DFT results

formula; symmetry; case; functional; remark; result
gas-phase dissociation Ru(acac) → Ru + acac; -; acac: acetylacetonato; B2GP-PLYP-D3(BJ)//ωB97X-D3(BJ); "not checked against measurements; a ground state's spin is unsure; an atom's spin-orbit lowering may be too small"; bond dissociation energy (BDE) at 0 K 3.38 eV
wurtzite AlN alloyed with Sc at 50% of cation sites, with Sc filling contiguous (0001) planes in turn; -; zero stress, Al24Sc24N48 supercell, lowest-energy unconstrained polarization switching path found for 48 formula units; GGA-PBEsol; "not checked against measurements; the path passes a structure below both polar states; its saddle is one of uniform reversal"; polarization reversal barrier 20.1 meV per formula unit
NH2/NH-terminated amorphous Si3N4 (4.3 NH2/nm², 4.3 NH/nm²); -; reaction N-H* + HfI4 → N-HfI3* + HI, slab cell with a surface area of 1.16 nm²; ωB97M-V//r2SCAN+rVV10; "not checked against measurements; its edge-sharing tetrahedra may be unusually reactive; one patch of a glass that a learned potential made; other bonds change too; the slab has a lower form"; reaction energy from the separated reactants to the separated products -1.33 eV
Ru(EtCp)(dmpd) adsorbed on Ru(0001) precovered with 10.1 H per nm²; -; 1.59 nm² cell, dmpd: 2,4-dimethylpentadienyl; optB88-vdW//rev-vdW-DF2; "the same calculation in rev-vdW-DF2 missed its lab check on clean surfaces; the search may have missed a lower arrangement of the layer"; "adsorption energy (negative values indicate binding) -1.44 eV; change in adsorbate binding energy from the clean surface (positive = weakened, negative = strengthened) 0.06 eV"
bare W(110); -; "reaction Mo(NMe2)4 → C8H23MoN4* + H* (by C-H scission; Mo(NMe2)4 = tetrakis(dimethylamido)molybdenum) at a full inhibitor layer of bis(dimethylamino)dimethylsilane (bound by SiMe2(NMe2)2 → SiC4H12N* + C2H6N*; 1.3 per nm²), 1.48 nm² cell"; rev-vdW-DF2//r2SCAN+rVV10; not checked against measurements; "saddle-point energy relative to the isolated reactants 1.13 eV; ΔE‡ (from the adsorbed state) 1.70 eV; ΔETS = ETS(with inhibitor) − ETS(without inhibitor), best site on each surface 4.95 eV; reaction energy to the adsorbed products, relative to the separated reactants 0.35 eV"
amorphous HfO2 film surface with an areal OH density of 6.7/nm²; -; "reaction O-H* + Hf(MeCp)2Me2 → O-Hf(MeCp)2Me* + CH4 (Hf(MeCp)2Me2 = dimethylbis(methylcyclopentadienyl)hafnium) at a full inhibitor layer of acetic acid (bound by AcOH + OH* → C2H3O2* + H2O; 6.7 per nm²), less one molecule per cell,, slab cell with a surface area of 1.19 nm²"; optB88-vdW//r2SCAN+rVV10; "not checked against measurements; a surface atom is drawn up, over an unknown barrier; an unconfirmed saddle; one patch of a glass that a learned potential made"; "saddle-point energy relative to the isolated reactants 0.33 eV; ΔE‡ (from the adsorbed state) 1.38 eV; ΔETS = ETS(with inhibitor) − ETS(without inhibitor), best site on each surface 0.92 eV"
low-density amorphous InGaZnO4 (5.53 g/cm³); -; "In atom (bonded to 5 O; 2.70 Å from the defect) at interstitial H (charge -1; as a hydroxyl; nearest metals Ga at 2.4 Å, In at 2.6 Å, In at 2.7 Å, Ga at 2.7 Å and Ga at 2.9 Å)"; LAK on r2SCAN geometries; "such values missed their lab check, which had only other elements; a learned potential made the glass; metals trap two of the electrons, and in HSE06 such forms are almost never as stable as charge +1"; quadrupole coupling constant C_Q of ¹¹⁵In 193 MHz
ZnI⁺ formation from gaseous ZnHI⁺ by neutral loss of H; -; -; ωB97M-V//ωB97X-D3(BJ); not checked against measurements; dissociation energy D_0 2.06 eV
bond scission of adsorbed CHC(C)O that gives CC(C)O* and H* on molybdenum (111); -; -; harmonic transition-state theory on optB88-vdW//rev-vdW-DF2; the same calculation in rev-vdW-DF2 missed its lab check on barriers; "log₁₀ of the forward rate constant kf (s⁻¹) at 200 °C 0.6; log₁₀ of the forward rate constant kf (s⁻¹) at 300 °C 2.8; log₁₀ of the forward rate constant kf (s⁻¹) at 400 °C 4.3; log₁₀(k_−1/s⁻¹), reverse step, per site with θ = 1 for each reacting adsorbate, T = 300 °C 5.1"
PF2(ads) → PF(ads) + F(ads) on IrAl(110) with mixed Al/Ir termination; -; -; harmonic transition-state theory on rev-vdW-DF2; "this method missed its lab check on barriers; the saddle has no imaginary mode on a rigid slab; an earlier saddle may be higher"; "log₁₀ of the forward rate constant kf (s⁻¹) at 200 °C 10.1; log₁₀ of the forward rate constant kf (s⁻¹) at 300 °C 10.6; log₁₀ of the forward rate constant kf (s⁻¹) at 400 °C 10.9"
rutile TiO2; P42/mnm; Al on Ti's site, charge +1, spin 1, about Cs symmetry, nucleus: Ti with 6 O at 1.83 to 2.15 Å, 2.15 Å from the atom with the most spin; HSE; -; "Np↑ − Np↓ in the atom's PAW sphere -0.005 electrons; Nd↑ − Nd↓ in the atom's PAW sphere -0.029 electrons"
LaPdSb; P6_3/mmc, No. 194; relaxed using the r2SCAN functional; HSE; "without dispersion, so weakly bound layers or chains may lie too far apart; its Fermi surface is small, so slight doping could change this greatly"; ⟨vF⟩ 4.75 ×10⁵ m/s
gas-phase reaction Mo(PhEt)2 → Mo(PhEt) + PhEt; -; PhEt: ethylbenzene; rev-vdW-DF2//PBE0-D3(BJ); not checked against measurements; reaction enthalpy at 298 K 357.4 kJ mol⁻¹
isolated system of one neutral magnesium atom and one neutral xenon atom; -; zero of energy at infinitely separated atoms, lowest electronic state obtained; scalar-relativistic ωB97M-V; not checked against measurements; "V(r = 3 Å) 0.425 eV; V(r = 3.25 Å) 0.213 eV; V(r = 3.5 Å) 0.095 eV; V(r = 3.75 Å) 0.033 eV; V(r = 4 Å) 0.002 eV"
a single Ru adatom on Cu(100) with Ge in a quarter of its top layer; -; -; r2SCAN+rVV10; "functionals disagree on its spin; the added element's arrangement is assumed"; "shortest interatomic distance to Cu at the top of the lowest hopping barrier 2.35 Å; transition-state height above the clean surface's topmost atom, for the lowest-barrier hop 1.56 Å; Bader charge at the transition state for the most favourable hop 0.09 e; Hirshfeld spin moment (absolute value) of the diffusing adatom at the top of the lowest hopping barrier 2.21 Bohr magnetons"
missing O atom near the interface of a HfO2 film on Si(001); -; bottom Si(001)/a-HfO2 interface #2, 3.2 Å into the a-HfO2, site bonded to 3 Hf; HSE; one site in one model; "total spin magnetization in charge state 0 0.00 Bohr magnetons; minimum Hf–Hf distance across the vacancy (q = 0) 3.20 Å"